RuTa5 (Cmmm) was studied in GGA-PBEsol, where its bulk modulus B equals 230 GPa.

SnAu2Sc (P4/mmm) was studied in PET-OMat-S (machine-learned potential), where its bulk modulus B equals 91 GPa.

Within GGA-PBEsol, Li2V2SeS5 (P1) (remark: doubtful: it relaxed to a cell whose proportions differ from the given one's by over 8%) is found to have a bulk modulus B of 20 GPa.

In4AsPSb2 (I-4) was studied in GGA-PBEsol, where its bulk modulus B equals 51 GPa.